transition-state theory with Eckart tunneling on r2SCAN-D4//ωB97X-D3(BJ) predicts that the gas-phase ligand exchange Rh(acac)(cod) + SiH2Cl2 → Rh(cod)Cl + SiH2ClOC(CH3)(CHC(CH3)(O)) (acac: acetylacetonate, cod: 1,5-cyclooctadiene) (remark: not checked against measurements) has a log10 of the rate constant in cm³ molecule⁻¹ s⁻¹ (100 °C, high-pressure limit) of -23.6, a log10 of the rate constant in cm³ molecule⁻¹ s⁻¹ (200 °C, high-pressure limit) of -21.9, a log10 of the rate constant in cm³ molecule⁻¹ s⁻¹ (300 °C, high-pressure limit) of -20.8 and a log10 of the rate constant in cm³ molecule⁻¹ s⁻¹ (400 °C, high-pressure limit) of -20.0.
transition-state theory with Eckart tunneling on PW6B95-D3(BJ)//ωB97X-D3(BJ) predicts that the homogeneous gas-phase protolytic reaction between SiH3N(CH3)2 and HI producing SiH2IN(CH3)2 and H2 (remark: the same calculation in ωB97M-V missed its lab check on rates) has a log10 of the rate constant in cm³ molecule⁻¹ s⁻¹ (100 °C, high-pressure limit) of -27.4, a log10 of the rate constant in cm³ molecule⁻¹ s⁻¹ (200 °C, high-pressure limit) of -24.4, a log10 of the rate constant in cm³ molecule⁻¹ s⁻¹ (300 °C, high-pressure limit) of -22.5 and a log10 of the rate constant in cm³ molecule⁻¹ s⁻¹ (400 °C, high-pressure limit) of -21.1.
transition-state theory with Eckart tunneling on ωB97M-V//ωB97X-D3(BJ) gives the homogeneous gas-phase ligand metathesis TiCl4 + SiH3N(CH3)2 → Ti(N(CH3)2)Cl3 + SiH3Cl (remark: not checked against measurements) a log10 of the rate constant in cm³ molecule⁻¹ s⁻¹ (100 °C, high-pressure limit) of -20.8, a log10 of the rate constant in cm³ molecule⁻¹ s⁻¹ (200 °C, high-pressure limit) of -19.7, a log10 of the rate constant in cm³ molecule⁻¹ s⁻¹ (300 °C, high-pressure limit) of -19.0 and a log10 of the rate constant in cm³ molecule⁻¹ s⁻¹ (400 °C, high-pressure limit) of -18.4.
transition-state theory with Eckart tunneling on ωB97M-V//ωB97X-D3(BJ) gives the homogeneous gas-phase protolytic reaction between Al(CH3)3 and H2O2 producing Al(CH3)2(OOH) and CH4 (remark: this method missed its lab check on rates; overstated, as the saddle lies below the reactants) a log10 of the rate constant in cm³ molecule⁻¹ s⁻¹ (100 °C, high-pressure limit) of -13.3, a log10 of the rate constant in cm³ molecule⁻¹ s⁻¹ (200 °C, high-pressure limit) of -13.3, a log10 of the rate constant in cm³ molecule⁻¹ s⁻¹ (300 °C, high-pressure limit) of -13.3 and a log10 of the rate constant in cm³ molecule⁻¹ s⁻¹ (400 °C, high-pressure limit) of -13.3.
transition-state theory with Eckart tunneling on r2SCAN-D4//ωB97X-D3(BJ) predicts that the gas-phase oxidative addition of HCl to RhCl(PF3)2 to form RhHCl2(PF3)2 (remark: the same calculation in ωB97M-V missed its lab check on rates; overstated, as the saddle lies below the reactants; may be far slower at low pressure) has a log10 of the rate constant in cm³ molecule⁻¹ s⁻¹ (100 °C, high-pressure limit) of -9.5, a log10 of the rate constant in cm³ molecule⁻¹ s⁻¹ (200 °C, high-pressure limit) of -9.7, a log10 of the rate constant in cm³ molecule⁻¹ s⁻¹ (300 °C, high-pressure limit) of -10.1 and a log10 of the rate constant in cm³ molecule⁻¹ s⁻¹ (400 °C, high-pressure limit) of -10.5.
transition-state theory with Eckart tunneling on PBE0-D3(BJ)//ωB97X-D3(BJ) gives the silylation channel of the gas-phase Al(CH3)2Cl + SiH4 reaction leading to Al(SiH3)(CH3)Cl + CH4 (remark: not checked against measurements) a log10 of the rate constant in cm³ molecule⁻¹ s⁻¹ (100 °C, high-pressure limit) of -29.2, a log10 of the rate constant in cm³ molecule⁻¹ s⁻¹ (200 °C, high-pressure limit) of -25.9, a log10 of the rate constant in cm³ molecule⁻¹ s⁻¹ (300 °C, high-pressure limit) of -23.6 and a log10 of the rate constant in cm³ molecule⁻¹ s⁻¹ (400 °C, high-pressure limit) of -21.9.
transition-state theory with Eckart tunneling on PBE0-D3(BJ)//ωB97X-D3(BJ) predicts that the vapor-phase ligand metathesis of SiCl4 with BH3 giving SiHCl3 and BH2Cl (remark: not checked against measurements) has a log10 of the rate constant in cm³ molecule⁻¹ s⁻¹ (100 °C, high-pressure limit) of -18.8, a log10 of the rate constant in cm³ molecule⁻¹ s⁻¹ (200 °C, high-pressure limit) of -17.5, a log10 of the rate constant in cm³ molecule⁻¹ s⁻¹ (300 °C, high-pressure limit) of -16.7 and a log10 of the rate constant in cm³ molecule⁻¹ s⁻¹ (400 °C, high-pressure limit) of -16.1.
transition-state theory with Eckart tunneling on ωB97M-V//ωB97X-D3(BJ) predicts that the gas-phase addition MoOCl4 + HCl → Mo(OH)Cl5 (remark: not checked against measurements; may be far slower at low pressure) has a log10 of the rate constant in cm³ molecule⁻¹ s⁻¹ (100 °C, high-pressure limit) of -30.2, a log10 of the rate constant in cm³ molecule⁻¹ s⁻¹ (200 °C, high-pressure limit) of -26.6, a log10 of the rate constant in cm³ molecule⁻¹ s⁻¹ (300 °C, high-pressure limit) of -24.3 and a log10 of the rate constant in cm³ molecule⁻¹ s⁻¹ (400 °C, high-pressure limit) of -22.6.
transition-state theory with Eckart tunneling on PW6B95-D3(BJ)//ωB97X-D3(BJ) gives the vapor-phase ligand metathesis of Rh(CH2CHCH2)3 with SiCl4 giving Rh(CH2CHCH2)2Cl and SiCl3CH2CHCH2 (remark: not checked against measurements; part of the path wasn't followed, so the barrier may be higher) a log10 of the rate constant in cm³ molecule⁻¹ s⁻¹ (100 °C, high-pressure limit) of -29.6, a log10 of the rate constant in cm³ molecule⁻¹ s⁻¹ (200 °C, high-pressure limit) of -26.7, a log10 of the rate constant in cm³ molecule⁻¹ s⁻¹ (300 °C, high-pressure limit) of -24.7 and a log10 of the rate constant in cm³ molecule⁻¹ s⁻¹ (400 °C, high-pressure limit) of -23.3.
transition-state theory with Eckart tunneling on PBE0-D3(BJ)//ωB97X-D3(BJ) gives the silylation channel of the gas-phase WOCl4 + SiHCl3 reaction leading to WO(SiCl3)Cl3 + HCl (remark: not checked against measurements) a log10 of the rate constant in cm³ molecule⁻¹ s⁻¹ (100 °C, high-pressure limit) of -34.3, a log10 of the rate constant in cm³ molecule⁻¹ s⁻¹ (200 °C, high-pressure limit) of -30.3, a log10 of the rate constant in cm³ molecule⁻¹ s⁻¹ (300 °C, high-pressure limit) of -27.6 and a log10 of the rate constant in cm³ molecule⁻¹ s⁻¹ (400 °C, high-pressure limit) of -25.7.
transition-state theory with Eckart tunneling on PBE0-D3(BJ)//ωB97X-D3(BJ) gives the gas-phase silylation ScCp3 + SiH4 → Sc(SiH3)Cp2 + CpH (remark: not checked against measurements) a log10 of the rate constant in cm³ molecule⁻¹ s⁻¹ (100 °C, high-pressure limit) of -24.3, a log10 of the rate constant in cm³ molecule⁻¹ s⁻¹ (200 °C, high-pressure limit) of -21.9, a log10 of the rate constant in cm³ molecule⁻¹ s⁻¹ (300 °C, high-pressure limit) of -20.3 and a log10 of the rate constant in cm³ molecule⁻¹ s⁻¹ (400 °C, high-pressure limit) of -19.1.
transition-state theory with Eckart tunneling on ωB97M-V//ωB97X-D3(BJ) gives the SiH3N(CH2)(CH3) + H2 abstraction channel of the gas-phase H + SiH3N(CH3)2 reaction a log10 of the rate constant in cm³ molecule⁻¹ s⁻¹ (100 °C, high-pressure limit) of -12.7, a log10 of the rate constant in cm³ molecule⁻¹ s⁻¹ (200 °C, high-pressure limit) of -12.3, a log10 of the rate constant in cm³ molecule⁻¹ s⁻¹ (300 °C, high-pressure limit) of -12.0 and a log10 of the rate constant in cm³ molecule⁻¹ s⁻¹ (400 °C, high-pressure limit) of -11.7.
transition-state theory with Eckart tunneling on PBE0-D3(BJ)//ωB97X-D3(BJ) predicts that the gas-phase abstraction Ir(acac)(cod) + OH → Ir(cyclo[CH2CH2CHCHCH2CHCHCH])(acac) + H2O (acac: acetylacetonate, cod: 1,5-cyclooctadiene) (remark: not checked against measurements; overstated, as the saddle lies below the reactants) has a log10 of the rate constant in cm³ molecule⁻¹ s⁻¹ (100 °C, high-pressure limit) of -9.5, a log10 of the rate constant in cm³ molecule⁻¹ s⁻¹ (200 °C, high-pressure limit) of -10.1, a log10 of the rate constant in cm³ molecule⁻¹ s⁻¹ (300 °C, high-pressure limit) of -10.5 and a log10 of the rate constant in cm³ molecule⁻¹ s⁻¹ (400 °C, high-pressure limit) of -10.8.
transition-state theory with Eckart tunneling on PW6B95-D3(BJ)//ωB97X-D3(BJ) predicts that the gas-phase reaction CH3CH2OH + SiH(NH2)3 → H2 + Si(NH2)3(OCH2CH3) (second reactant: a molecular model of a hydride on nitride; surface modeled: silicon nitride) (remark: not checked against measurements) has a log10 of the rate constant in cm³ molecule⁻¹ s⁻¹ (100 °C, high-pressure limit) of -29.9, a log10 of the rate constant in cm³ molecule⁻¹ s⁻¹ (200 °C, high-pressure limit) of -26.8, a log10 of the rate constant in cm³ molecule⁻¹ s⁻¹ (300 °C, high-pressure limit) of -24.8 and a log10 of the rate constant in cm³ molecule⁻¹ s⁻¹ (400 °C, high-pressure limit) of -23.4.
transition-state theory with Eckart tunneling on ωB97M-V//ωB97X-D3(BJ) gives the gas-phase reaction C6H5NH2 + cyclo[NHSiH2NHSiH2] → C6H5NHSiH2NHSiH2NH2 (second reactant: a molecular model of a silazane ring of two Si; surface modeled: silicon nitride) (remark: not checked against measurements; a structure keeps a stray imaginary mode) a log10 of the rate constant in cm³ molecule⁻¹ s⁻¹ (100 °C, high-pressure limit) of -24.6, a log10 of the rate constant in cm³ molecule⁻¹ s⁻¹ (200 °C, high-pressure limit) of -22.7, a log10 of the rate constant in cm³ molecule⁻¹ s⁻¹ (300 °C, high-pressure limit) of -21.5 and a log10 of the rate constant in cm³ molecule⁻¹ s⁻¹ (400 °C, high-pressure limit) of -20.6.
transition-state theory with Eckart tunneling on r2SCAN-D4//ωB97X-D3(BJ) predicts that the vapor-phase ligand metathesis of BBr3 with Al(CH3)3 giving BBr2CH3 and Al(CH3)2Br (remark: not checked against measurements; overstated, as the saddle lies below the reactants) has a log10 of the rate constant in cm³ molecule⁻¹ s⁻¹ (100 °C, high-pressure limit) of -15.4, a log10 of the rate constant in cm³ molecule⁻¹ s⁻¹ (200 °C, high-pressure limit) of -15.3, a log10 of the rate constant in cm³ molecule⁻¹ s⁻¹ (300 °C, high-pressure limit) of -15.1 and a log10 of the rate constant in cm³ molecule⁻¹ s⁻¹ (400 °C, high-pressure limit) of -15.0.
transition-state theory with Eckart tunneling on r2SCAN-D4//ωB97X-D3(BJ) predicts that the gas-phase reaction CoCp(CO) + Si(OH)(OSiH3)3 → CoH(OSi(OSiH3)3)Cp(CO) (second reactant: a molecular model of a lone silanol; surface modeled: silica) (remark: not checked against measurements; needs a change of spin, so may be far slower) has a log10 of the rate constant in cm³ molecule⁻¹ s⁻¹ (100 °C, singlet path, high-pressure limit) of -22.0, a log10 of the rate constant in cm³ molecule⁻¹ s⁻¹ (200 °C, singlet path, high-pressure limit) of -21.2, a log10 of the rate constant in cm³ molecule⁻¹ s⁻¹ (300 °C, singlet path, high-pressure limit) of -20.7 and a log10 of the rate constant in cm³ molecule⁻¹ s⁻¹ (400 °C, singlet path, high-pressure limit) of -20.3.
transition-state theory with Eckart tunneling on r2SCAN-D4//ωB97X-D3(BJ) predicts that the gas-phase ligand exchange Cu(dmap)2 + BH3 → CuH(dmap) + BH2OCH(CH2N(CH3)2)(CH3) (dmap: 1-dimethylamino-2-propoxide) (remark: not checked against measurements; in ωB97M-V at 300 °C it's limited by collisions, so only an upper bound; overstated, as the saddle lies below the reactants) has a log10 of the rate constant in cm³ molecule⁻¹ s⁻¹ (100 °C, high-pressure limit) of -9.2, a log10 of the rate constant in cm³ molecule⁻¹ s⁻¹ (200 °C, high-pressure limit) of -9.2, a log10 of the rate constant in cm³ molecule⁻¹ s⁻¹ (300 °C, high-pressure limit) of -9.1 and a log10 of the rate constant in cm³ molecule⁻¹ s⁻¹ (400 °C, high-pressure limit) of -9.2.
transition-state theory with Eckart tunneling on PBE0-D3(BJ)//ωB97X-D3(BJ) gives the gas-phase ligand exchange TiBr4 + Si2H6 → TiHBr3 + SiH3SiH2Br (remark: not checked against measurements) a log10 of the rate constant in cm³ molecule⁻¹ s⁻¹ (100 °C, high-pressure limit) of -28.1, a log10 of the rate constant in cm³ molecule⁻¹ s⁻¹ (200 °C, high-pressure limit) of -25.0, a log10 of the rate constant in cm³ molecule⁻¹ s⁻¹ (300 °C, high-pressure limit) of -23.0 and a log10 of the rate constant in cm³ molecule⁻¹ s⁻¹ (400 °C, high-pressure limit) of -21.6.
transition-state theory with Eckart tunneling on r2SCAN-D4//ωB97X-D3(BJ) gives the gas-phase silylation WCl5 + Si2H6 → W(SiH3)Cl4 + SiH3Cl (remark: not checked against measurements; strong spin-orbit coupling is left out) a log10 of the rate constant in cm³ molecule⁻¹ s⁻¹ (100 °C, high-pressure limit) of -28.9, a log10 of the rate constant in cm³ molecule⁻¹ s⁻¹ (200 °C, high-pressure limit) of -25.9, a log10 of the rate constant in cm³ molecule⁻¹ s⁻¹ (300 °C, high-pressure limit) of -23.9 and a log10 of the rate constant in cm³ molecule⁻¹ s⁻¹ (400 °C, high-pressure limit) of -22.5.
transition-state theory with Eckart tunneling on CCSD(T)//ωB97X-D3(BJ) gives the gas-phase oxidative addition Pt(CH3)2(CO) + Si2H6 → Pt(SiH3)2(CH3)2(CO) (remark: the same calculation in ωB97M-V missed its lab check on rates; overstated, as the saddle lies below the reactants; may be far slower at low pressure; its basis overbinds saddles with such heavy atoms, so the barrier is probably too low) a log10 of the rate constant in cm³ molecule⁻¹ s⁻¹ (100 °C, high-pressure limit) of -9.6, a log10 of the rate constant in cm³ molecule⁻¹ s⁻¹ (200 °C, high-pressure limit) of -10.1, a log10 of the rate constant in cm³ molecule⁻¹ s⁻¹ (300 °C, high-pressure limit) of -10.9 and a log10 of the rate constant in cm³ molecule⁻¹ s⁻¹ (400 °C, high-pressure limit) of -11.4.
transition-state theory with Eckart tunneling on ωB97M-V//ωB97X-D3(BJ) gives the gas-phase abstraction Ru(chd)(CO)3 + NH2 → Ru(cyclo[CH2CHCHCHCHCH])(CO)3 + NH3 (chd: 1,3-cyclohexadiene) (remark: not checked against measurements) a log10 of the rate constant in cm³ molecule⁻¹ s⁻¹ (100 °C, high-pressure limit) of -15.2, a log10 of the rate constant in cm³ molecule⁻¹ s⁻¹ (200 °C, high-pressure limit) of -14.8, a log10 of the rate constant in cm³ molecule⁻¹ s⁻¹ (300 °C, high-pressure limit) of -14.5 and a log10 of the rate constant in cm³ molecule⁻¹ s⁻¹ (400 °C, high-pressure limit) of -14.2.
transition-state theory with Eckart tunneling on PBE0-D3(BJ)//ωB97X-D3(BJ) (ωB97X-V for some structures) gives the gas-phase oxidative addition MoCp(CO)(NO) + SiH2Cl2 → Mo(SiH2Cl)CpCl(CO)(NO) (remark: the same calculation in ωB97M-V missed its lab check on rates; overstated, as the saddle lies below the reactants; may be far slower at low pressure) a log10 of the rate constant in cm³ molecule⁻¹ s⁻¹ (100 °C, high-pressure limit) of -9.6, a log10 of the rate constant in cm³ molecule⁻¹ s⁻¹ (200 °C, high-pressure limit) of -9.6, a log10 of the rate constant in cm³ molecule⁻¹ s⁻¹ (300 °C, high-pressure limit) of -10.1 and a log10 of the rate constant in cm³ molecule⁻¹ s⁻¹ (400 °C, high-pressure limit) of -10.8.
transition-state theory with Eckart tunneling on r2SCAN-D4//ωB97X-D3(BJ) gives the gas-phase ligand exchange HfI4 + Al(CH3)3 → Hf(CH3)I3 + Al(CH3)2I (remark: not checked against measurements; a lower saddle may exist; one step's saddle wasn't found in DFT; overstated, as the saddle lies below the reactants) a log10 of the rate constant in cm³ molecule⁻¹ s⁻¹ (100 °C, high-pressure limit) of -17.3, a log10 of the rate constant in cm³ molecule⁻¹ s⁻¹ (200 °C, high-pressure limit) of -16.7, a log10 of the rate constant in cm³ molecule⁻¹ s⁻¹ (300 °C, high-pressure limit) of -16.2 and a log10 of the rate constant in cm³ molecule⁻¹ s⁻¹ (400 °C, high-pressure limit) of -15.9.
transition-state theory with Eckart tunneling on PBE0-D3(BJ)//ωB97X-D3(BJ) gives the vapor-phase ligand metathesis of B(CH3)3 with SiH2Cl2 giving BCl(CH3)2 and SiH2ClCH3 (remark: not checked against measurements) a log10 of the rate constant in cm³ molecule⁻¹ s⁻¹ (100 °C, high-pressure limit) of -37.3, a log10 of the rate constant in cm³ molecule⁻¹ s⁻¹ (200 °C, high-pressure limit) of -32.6, a log10 of the rate constant in cm³ molecule⁻¹ s⁻¹ (300 °C, high-pressure limit) of -29.5 and a log10 of the rate constant in cm³ molecule⁻¹ s⁻¹ (400 °C, high-pressure limit) of -27.3.
transition-state theory with Eckart tunneling on PW6B95-D3(BJ)//ωB97X-D3(BJ) gives the homogeneous gas reaction MoO2Cl2 + SiCl3 → MoO2Cl + SiCl4 (abstraction route) (remark: not checked against measurements; overstated, as the saddle lies below the reactants) a log10 of the rate constant in cm³ molecule⁻¹ s⁻¹ (100 °C, high-pressure limit) of -14.4, a log10 of the rate constant in cm³ molecule⁻¹ s⁻¹ (200 °C, high-pressure limit) of -14.7, a log10 of the rate constant in cm³ molecule⁻¹ s⁻¹ (300 °C, high-pressure limit) of -14.8 and a log10 of the rate constant in cm³ molecule⁻¹ s⁻¹ (400 °C, high-pressure limit) of -14.8.
transition-state theory with Eckart tunneling on PW6B95-D3(BJ)//ωB97X-D3(BJ) gives the gas-phase activation of Si2H6 by Ru(tmm)(CO)2 leading to the oxidative addition product Ru(SiH3)2(tmm)(CO)2 (tmm: trimethylenemethane) (remark: the same calculation in ωB97M-V missed its lab check on rates; overstated, as the saddle lies below the reactants; may be far slower at low pressure) a log10 of the rate constant in cm³ molecule⁻¹ s⁻¹ (100 °C, high-pressure limit) of -11.6, a log10 of the rate constant in cm³ molecule⁻¹ s⁻¹ (200 °C, high-pressure limit) of -12.3, a log10 of the rate constant in cm³ molecule⁻¹ s⁻¹ (300 °C, high-pressure limit) of -12.7 and a log10 of the rate constant in cm³ molecule⁻¹ s⁻¹ (400 °C, high-pressure limit) of -13.0.
transition-state theory with Eckart tunneling on ωB97M-V//ωB97X-D3(BJ) gives the gas-phase reaction Hf(CH3O)(MeCp)2(CH3) + C6H5OH → Hf(OC6H5)(MeCp)2(CH3) + CH3OH (second reactant: a molecular model of a phenolic hydroxyl; surface modeled: an oxidised carbon mask, or a resist) (remark: not checked against measurements; overstated, as the saddle lies below the reactants) a log10 of the rate constant in cm³ molecule⁻¹ s⁻¹ (100 °C, high-pressure limit) of -16.1, a log10 of the rate constant in cm³ molecule⁻¹ s⁻¹ (200 °C, high-pressure limit) of -16.3, a log10 of the rate constant in cm³ molecule⁻¹ s⁻¹ (300 °C, high-pressure limit) of -16.4 and a log10 of the rate constant in cm³ molecule⁻¹ s⁻¹ (400 °C, high-pressure limit) of -16.5.
transition-state theory with Eckart tunneling on r2SCAN-D4//ωB97X-D3(BJ) (ωB97X-V for some structures) predicts that the gas-phase protolysis Ni(acac)2 + HCl → Ni(acac)Cl + Hacac (Hacac: acetylacetone (enol), acac: acetylacetonate) (remark: the same calculation in ωB97M-V missed its lab check on rates; a ground state's spin is unsure; overstated, as the saddle lies below the reactants) has a log10 of the rate constant in cm³ molecule⁻¹ s⁻¹ (100 °C, high-pressure limit) of -11.0, a log10 of the rate constant in cm³ molecule⁻¹ s⁻¹ (200 °C, high-pressure limit) of -10.7, a log10 of the rate constant in cm³ molecule⁻¹ s⁻¹ (300 °C, high-pressure limit) of -11.0 and a log10 of the rate constant in cm³ molecule⁻¹ s⁻¹ (400 °C, high-pressure limit) of -11.2.
transition-state theory with Eckart tunneling on ωB97M-V//ωB97X-D3(BJ) predicts that the gas-phase reaction HF + cyclo[OSiH2OSiH2OSiH2] → HOSiH2OSiH2OSiH2F (second reactant: a molecular model of a siloxane ring of three Si; surface modeled: silica) (remark: not checked against measurements) has a log10 of the rate constant in cm³ molecule⁻¹ s⁻¹ (100 °C, high-pressure limit) of -21.7, a log10 of the rate constant in cm³ molecule⁻¹ s⁻¹ (200 °C, high-pressure limit) of -19.7, a log10 of the rate constant in cm³ molecule⁻¹ s⁻¹ (300 °C, high-pressure limit) of -18.4 and a log10 of the rate constant in cm³ molecule⁻¹ s⁻¹ (400 °C, high-pressure limit) of -17.5.
transition-state theory with Eckart tunneling on PW6B95-D3(BJ)//ωB97X-D3(BJ) predicts that the homogeneous gas-phase protolytic reaction between TiCl4 and CH3OH producing Ti(CH3O)Cl3 and HCl (remark: the same calculation in ωB97M-V missed its lab check on rates) has a log10 of the rate constant in cm³ molecule⁻¹ s⁻¹ (100 °C, high-pressure limit) of -16.7, a log10 of the rate constant in cm³ molecule⁻¹ s⁻¹ (200 °C, high-pressure limit) of -16.0, a log10 of the rate constant in cm³ molecule⁻¹ s⁻¹ (300 °C, high-pressure limit) of -15.5 and a log10 of the rate constant in cm³ molecule⁻¹ s⁻¹ (400 °C, high-pressure limit) of -15.2.
transition-state theory with Eckart tunneling on r2SCAN-D4//ωB97X-D3(BJ) predicts that the gas-phase oxidative addition Pt(CH3)2(cod) + NH3 → PtH(CH3)2(NH2)(cod) (cod: 1,5-cyclooctadiene) (remark: the same calculation in ωB97M-V missed its lab check on rates; may be far slower at low pressure) has a log10 of the rate constant in cm³ molecule⁻¹ s⁻¹ (100 °C, high-pressure limit) of -40.3, a log10 of the rate constant in cm³ molecule⁻¹ s⁻¹ (200 °C, high-pressure limit) of -34.6, a log10 of the rate constant in cm³ molecule⁻¹ s⁻¹ (300 °C, high-pressure limit) of -30.9 and a log10 of the rate constant in cm³ molecule⁻¹ s⁻¹ (400 °C, high-pressure limit) of -28.2.